vdW-DF-C09 run on Ti8Mo2NiPt in I4/mmm (remark: doubtful: it includes the strain energy of another functional's geometry) finished: formation energy = -0.29 eV atom⁻¹
PBEsol run on Ta4Pt intermetallic in I4/m, tetragonal finished: C33 = 308.0 GPa, C44 = 90.24 GPa, Poisson's ratio (Voigt–Reuss–Hill average) = 0.340, polycrystalline longitudinal sound velocity = 4.361 km/s, transverse wave speed cT in a polycrystalline solid = 2.149 km/s, ΘD (elastic) = 279.1 K
PET-OMat-S (machine-learned potential) run on YCo2Ni2Sn intermetallic in Cmmm, orthorhombic finished: volume = 15.2 A^3/atom
HSE06 run on ThCr2Si2-type SrCo2Si2 in I4/mmm, tetragonal finished: volume = 16.3 A^3/atom
HSE06 run on AgInTeSe in I212121, orthorhombic finished: AgInTe2–AgInSe2 mixing energy (I-42d endmembers as reference) = 12.07 meV per atom
evGW@r2SCAN run on GaVO4 (gallium vanadium oxide) in Fd-3m, cubic finished: theoretical electronic band gap = 5.97 eV
PBEsol run on CdZr3N (cadmium zirconium nitride) in Pmmm, orthorhombic finished: volume = 18.1 A^3/atom
LDA run on CsK2P (cesium potassium phosphide) in Fm-3m, cubic (remark: doubtful) finished: hole effective mass mh* harmonically averaged over directions = 0.769 mₑ
PBEsol run on chalcopyrite AgAlS2, under uniaxial strain of +1% in the [001] direction finished: theoretical smallest valence-to-conduction band gap at the same k-point = 1.806 eV [expt.: unstrained AgAlS2 (chalcopyrite, I-42d): band gap = 3.13 eV]
r2SCAN run on Sn3S (tin sulfide) in R-3c, rhombohedral finished: calculated density = 6.174 g/cm³, average nearest-neighbour interatomic distance = 2.850 Å, a-axis lattice constant = 6.945 Å, c-axis lattice parameter = 15.00 Å, mean distance between the tin site and the 2 closest atoms = 2.850 Å
PBEsol run on Be2CdHgS4 (beryllium cadmium mercury sulfide) in I-4, tetragonal finished: me* = 0.24 mₑ
r2SCAN run on Ni2Ge (nickel germanide) in P63/mmc, hexagonal, -1% biaxial strain parallel to (11-20) (remark: without LO-TO splitting) finished: highest optical phonon frequency at Γ = 301 cm⁻¹
rVV10 run on HgSnSe in Cmme, +2% biaxial strain in the (001) plane finished: average DOS within approximately ±0.2 eV of the Fermi level = 0.126 states/eV per atom, mean in-plane stress (negative in compression) = 1.663 GPa
G0W0+BSE run on Ba2YAsO6 in Fm-3m, on the lattice of Ba2ScAsO6 finished: refractive index at 589 nm including excitonic effects = 2.045
vdW-DF2 run on Ca3Fe2PbO9 in P-3m1, on the lattice of Ba3Fe2PbO9 finished: average DOS within approximately ±0.4 eV of the Fermi level = 0.246 states/eV per atom, electron spin polarization in an energy window around EF = -9.57 %, maximum spin magnetic moment on a single atom = 3.043 μ_B
r2SCAN run on TaPt2Ni intermetallic in I-4m2, tetragonal finished: formation energy = -0.63 eV atom⁻¹